DFT results

* additional N atom in a-TaC, single-cell result, most stable binding site, local environment Ta 2.09, 2.10, 2.21, 2.23, 2.45 Å: DFT-r2SCAN (remark: a most stable site has a host atom moved to another place, and a lower one may have been missed; a learned potential made the glass) vibration frequency of the softest of the three nitrogen modes in a static host 453 cm^-1, median of the three nitrogen vibration frequencies in the frozen-host approximation 519 cm^-1, frequency of the highest of three localized N vibrations with the host held fixed 552 cm^-1
* subsurface interstitial N under the Si-terminated ZrSi2(021) surface, axes c < a < b, the most weakly bound atom of an adsorbed layer of 4.9 N atoms/nm² (3 per cell), with the others left on the surface, most stable site up to 2.58 Å deep: rev-vdW-DF2 lowest of three vibrational eigenfrequencies with only the N atom free to move 358 cm^-1, frequency ν of the second stiffest of the three localized N modes with the host held fixed 580 cm^-1, frequency ν of the stiffest of the three localized N modes with the host held fixed 629 cm^-1